First-principles data

Calculations on diffusion of interstitial Pt in BN (boron nitride) (No. 194) (hexagonal, charge state 0) with HSE06 yield a migration barrier (within the (0 0 1) plane) of 0.25 eV.
Calculations on diffusion of interstitial S in HfO2 (hafnium dioxide) (monoclinic, charge state +2) with r2SCAN (remark: this method missed its lab check) yield a migration barrier (within the (1 0 0) plane) of 2.49 eV.
Calculations on vacancy-mediated Co diffusion on the Pt sublattice in Pt (platinum) (No. 225) (fcc) with r2SCAN (remark: In r2SCAN the guest polarises the host, so that the supercell has 24 Bohr magnetons at the lowest form, and 20 at the saddle; The program warned of saddle_point at the lowest form or on the highest hop, so an electronic state may not be the lowest) yield a migration barrier (in all three dimensions) of 1.25 eV, a top of the highest hop in which the guest moves of 0.99 eV, an activation energy of diffusion of 1.81 eV, a vacancy formation energy of 0.58 eV and a solute-vacancy binding energy (positive if they attract) of 0.02 eV. Experimentally, Pt (phase not stated) has an activation energy of diffusion of 310.7 kJ/mol (polycrystal, for Co, 1023 to 1323 K).
With HSE06, we obtain for diffusion of interstitial Mg in YF3 (yttrium trifluoride) (No. 62) (orthorhombic, charge state +2) a migration barrier (along [0 1 0]) of 1.79 eV.
Calculations on diffusion of interstitial Au in SiC (carborundum) (No. 186) (4H, charge state +1) with HSE06 yield a migration barrier (within the (0 0 1) plane) of 0.86 eV.
With RPA+ on HSE06's orbitals, we obtain for diffusion of interstitial Mo in SrTiO3 (strontium titanium oxide) (tetragonal, charge state +6) (remark: In r2SCAN a form with the displaced host atom further from the guest, or the host further rearranged, lies up to 0.1 eV below the lowest compact form; this method missed its lab check) a migration barrier (in all three dimensions) of 3.27 eV.
Calculations on diffusion of interstitial Zn in BAs (boron monoarsenide) (zinc-blende, charge state 0) with RPA+ on r2SCAN's orbitals (remark: In r2SCAN a form with the displaced host atom further from the guest, or the host further rearranged, lies up to 0.3 eV below the lowest compact form; this method missed its lab check) yield a migration barrier (in all three dimensions) of 0.72 eV.
With HSE06, we obtain for diffusion of interstitial Au in ZnSe (zinc(II) selenide) (No. 216) (zinc-blende, charge state +1) a migration barrier (in all three dimensions) of 0.26 eV.
Calculations on diffusion of interstitial Ba in Pd5RhBa12 (No. 12) (path: the easiest) with r2SCAN+rVV10 on a learned potential's paths yield a migration barrier of 0.49 eV.
Calculations on vacancy-mediated N diffusion on the S sublattice in ZnS (zinc(II) sulfide) (No. 216) (zinc-blende, charge state +1) with r2SCAN yield a migration barrier (in all three dimensions) of 2.84 eV and a top of the highest hop in which the guest moves of 2.84 eV.
Calculations on Zr migration by the vacancy mechanism in GaN (wurtzite, on Ga's site, paired with a vacancy of Ga, charge -2) with HSE06 (remark: this method missed its lab check) yield a migration barrier (in all three dimensions) of 2.65 eV.
Calculations on diffusion of interstitial Mn in GaP (gallium(III) phosphide) (No. 216) (zinc-blende, charge state +2, unpaired electrons: 5) with HSE06 yield a migration barrier (in all three dimensions) of 0.96 eV.
Calculations on diffusion of interstitial Sn in Ga2O3 (gallia) (β-phase, charge state +4) with r2SCAN (remark: r2SCAN's barrier changed by +0.36 eV from the smaller supercell to the larger, so it may not be converged in the cell's size; In r2SCAN a form with the displaced host atom further from the guest, or the host further rearranged, lies up to 0.5 eV below the lowest compact form; this method missed its lab check) yield a migration barrier (along [0 0 1]) of 1.11 eV.
With r2SCAN, we obtain for vacancy-mediated N diffusion on the O sublattice in SiO2 (silicon dioxide) (No. 154) (α-quartz, charge state -1) (remark: At the highest saddle the closed shell isn't the lowest electronic state) a migration barrier (along [0 0 1]) of 4.83 eV, a top of the highest hop in which the guest moves of 4.49 eV and a upper bound on the migration barrier (in all three dimensions) of 4.88 eV.
With HSE06, we obtain for diffusion of interstitial Ge in Y3Al5O12 (yttrium aluminum garnet) (No. 230) (garnet, charge state +4) (remark: r2SCAN's barrier changed by -0.59 eV from the smaller supercell to the larger, so it may not be converged in the cell's size; In r2SCAN a form with the displaced host atom further from the guest, or the host further rearranged, lies up to 0.6 eV below the lowest compact form) a migration barrier (in all three dimensions) of 1.39 eV.
With r2SCAN on a learned potential's paths, we obtain for La migration by the vacancy mechanism in La3NbO7 (Cmcm) (charge: 3, path: the easiest) a migration barrier of 1.74 eV.
Calculations on diffusion of interstitial Au in SiGe (ordered zinc-blende, charge state +1) with RPA+ on r2SCAN's orbitals yield a migration barrier (in all three dimensions) of 0.32 eV.
Calculations on Zr migration by the vacancy mechanism in GaAs (F-43m) (zinc-blende, on Ga's site, paired with a vacancy of Ga, charge -2) with r2SCAN yield a migration barrier (in all three dimensions) of 2.05 eV and a top of the highest hop in which the guest moves of 0.35 eV.
With r2SCAN, we obtain for diffusion of interstitial Ru in WSe2 (tungsten(IV) selenide) (No. 194) (bulk 2H, charge state 0, unpaired electrons: 2) a migration barrier (within the (0 0 1) plane) of 0.82 eV and a upper bound on the migration barrier (in all three dimensions) of 2.63 eV.
Calculations on diffusion of interstitial Ni in Ge (germanium) (diamond-cubic, charge state 0) with RPA+ on r2SCAN's orbitals yield a migration barrier (in all three dimensions) of 0.30 eV.
Calculations on Ge migration by the interstitial mechanism in Si (Fd-3m) (diamond-cubic, charge 0) with r2SCAN yield a migration barrier (in all three dimensions) of 0.45 eV.
Calculations on He migration by the interstitial mechanism in W (Im-3m) (bcc) with r2SCAN yield a migration barrier (in all three dimensions) of 0.09 eV.
Calculations on diffusion of interstitial S in SnO (stannous oxide) (No. 129) (tetragonal, charge state 0) with r2SCAN yield a migration barrier (within the (0 0 1) plane) of 1.06 eV and a upper bound on the migration barrier (in all three dimensions) of 2.84 eV.
With CCSD(T) embedded in RPA+, we obtain for diffusion of interstitial Fe in ZrSiO4 (zirconium orthosilicate) (zircon-type, charge state +3, unpaired electrons: 5) (remark: this method missed its lab check) a migration barrier (along [0 0 1]) of 0.43 eV.